Simulation summary

Q: What does r²SCAN+rVV10 give for CaC₈O₄F₄·4H₂O in P2₁/m, No. 11?
A: The B/G ratio is 2.67, the longitudinal elastic wave velocity (vl) is 4.92 km s⁻¹, the transverse sound velocity is 2.46 km s⁻¹, the average sound velocity is 2.76 km s⁻¹, the θD is 392 K and the minimum lattice thermal conductivity is 1.2 W m-1 K-1.

Task: estimate the r²SCAN result for CrGaLa₃S₇ in P6₃, No. 173.
Answer: effective hole mass parallel to the ab plane 36 m₀ and effective hole mass along the crystallographic c axis 3.1 m₀